Calculated properties

vacuum-separated Hf<sub>0.5</sub>Zr<sub>0.5</sub>O<sub>2</sub> (100) slab containing 4 cation planes and constructed from the non-centrosymmetric orthorhombic structure (space group Pca2_1), polar axis: c, ordering: alternate Hf and Zr planes, adsorbates: none | r2SCAN+rVV10 (remark: not checked against measurements; it may have no barrier to the lower form; only metastable) | surface excess stress parallel to the cell edge of length 5.04 Å (positive values indicate tension): 0.93 N/m | transverse surface stress (90° to the 5.04 Å cell axis, tensile > 0): 0.99 N/m | absolute in-plane shear surface stress parallel to the 5.04 Å cell edge: 5.83 N/m
a free-standing (001) film of 2 cation layers cut from tetragonal (P42/nmc) HfO2, indexed on a 3.6 × 3.6 × 5.2 Å cell, bare, held to its symmetry | r2SCAN+rVV10 (remark: not checked against measurements; keeps its phase only while its symmetry is held) | surface excess stress parallel to the cell edge of length 5.04 Å (positive values indicate tension): 1.86 N/m | transverse surface stress (90° to the 5.04 Å cell axis, tensile > 0): 1.86 N/m | absolute in-plane shear surface stress parallel to the 5.04 Å cell edge: 6.28 N/m